Within LDA, monoclinic ordered SrSi0.75Ge0.25F in Pm (remark: doubtful: it includes the strain energy of another functional's geometry) is found to have a heat of formation of -2.40 eV/atom. The (11-20) face of rhombohedral ordered In0.4Ga0.6P0.2Sb0.8 in R3m (slab thickness = 8.7 Å) was studied in PBEsol, where its surface energy γ equals 0.39 J/m². Within HSE06, a (10-10) film of Rb2NaRhBr6 (about 13 Å thick (on the ordered crystal's own axes), with Cs for the outermost Rb) is found to have a conduction band minimum below the vacuum level of 3.04 eV. Within TPSSh, a Hf substitutional on Sr (Hf_Sr) in monoclinic SrWO4 in C2/c (on 1 of 4 sublattice sites) is found to have a calculated largest energy gap near the Fermi level of 3.432 eV and a calculated highest occupied to lowest unoccupied eigenvalue gap of 0.404 eV. In substituting for Cr in V2CrS6 in P-1 (1 in 4) was studied in rVV10 (remark: doubtful), where its a-axis length equals 3.329 Å, its unit-cell edge length b equals 7.063 Å, its c lattice constant equals 7.773 Å, its average of the 6 shortest interatomic distances from the doping site equals 2.595 Å and its change in cell volume per atom equals 4.972 %. Within r²SCAN, an Al substitutional on Cd (Al_Cd) (site 2 of 3) in monoclinic ordered Cd0.75Zn0.25Se0.5Te0.5 in Pm (on 1 of 12 sublattice sites) is found to have an a-axis length of 7.245 Å, a unit-cell edge length b of 4.413 Å, a c lattice constant of 7.575 Å, an average of the 4 shortest interatomic distances from the doping site of 2.525 Å and a change in cell volume per atom of -0.026 %. Within HSE06, orthorhombic BaPb5HfO8 in Immm is found to have an average distance d_avg from Pb to the 6 nearest atoms of 2.606 Å. A Mo substitutional on W (Mo_W) in monoclinic SrWF5 in C2/c (on 1 of 4 sublattice sites) was studied in r²SCAN (remark: doubtful), where its net magnetic moment of the simulation cell (spin only) equals 12 Bohr magnetons and its largest local magnetic moment (spin contribution) equals 1.945 Bohr magnetons. Within PBEsol, Nb3Ru in P4/mmm is found to have a DOS within ~0.4 eV of EF of 0.622 states/eV per atom. Within PET-OMat-S (machine-learned potential), tetragonal Sc5RhGa4 in P4/mmm is found to have a C11 of 98.45 GPa, a C12 of 77.48 GPa, a C13 of 85.52 GPa, a C33 of 72.51 GPa and a C44 of 63.62 GPa. Within HSE12, the (100) surface of Y3Sc2InN6 in C2/m (10.0 Å film) is found to have a calculated band-gap energy of 1.97 eV. Within GAM, the (11-20) face of trigonal IrCo4Pt in P-3m1 (slab thickness = 7.8 Å) is found to have a magnetic moment per atom of 1.42 μB/atom. The (110) face of tetragonal ordered Hf0.5Zr0.5O2 in I41/amd (slab thickness = 5.3 Å) was studied in HSE12s, where its E_vac − E_VBM equals 5.29 eV. Within PBEsol, the (101) surface of Ba9In4 in I4/m (16.2 Å film) is found to have a DOS within ~0.2 eV of EF of 1.114 states/eV per atom. Within SG4, the (110) surface of Ba5Mg4Ga in P4/mmm (8.8 Å film) (remark: doubtful: it includes the strain energy of another functional's geometry) is found to have a surface energy γ of 0.49 J/m². A Cl substitutional on Br (Cl_Br) (next to 3 Na and 3 Sn) in a sheet of NaSnBr3 (on 1 of 12 sublattice sites) was studied in r²SCAN, where its a-axis length equals 4.258 Å, its unit-cell edge length b equals 7.389 Å, its thickness t measured between outermost atomic centres equals 7.191 Å, its average of the 6 shortest interatomic distances from the doping site equals 3.094 Å and its relative change in area per atom equals -1.024 %. Within HSE06, Hf2NbGe2 in P4/mbm is found to have a DOS within ~0.4 eV of EF of 0.356 states/eV per atom. The (110) face of cubic MgScZnIn in F-43m (slab thickness = 12.0 Å) was studied in r2SCAN+SOC (remark: doubtful), where its DOS within ~0.2 eV of EF equals 0.441 states/eV per atom. Within MEAM (force field), the (100) face of tetragonal Mn2FeNi in I-4m2 (slab thickness = 5.2 Å) is found to have a surface energy γ of 1.91 J/m². monoclinic ZrSn4S10 in C2/m was studied in rVV10, where its calculated band-gap energy equals 0.53 eV. monoclinic Al2YBiO6 in Cm was studied in HSE06, where its calculated band-gap energy equals 3.90 eV. Within rMS-RPBEl, a Cu substitutional on Zn (Cu_Zn) (site 1 of 2) in β-ZnP2 (on 1 of 8 sublattice sites) (remark: doubtful: it includes the strain energy of another functional's geometry) is found to have a substitutional energy of 0.50 eV. The (110) surface of ScAuAg in P4/mmm (5.0 Å film) was studied in r2SCAN+SOC, where its DOS within ~0.2 eV of EF equals 0.821 states/eV per atom. Within LDA, LuZnSn2 in P4/nmm is found to have a DOS within ~0.2 eV of EF of 0.418 states/eV per atom.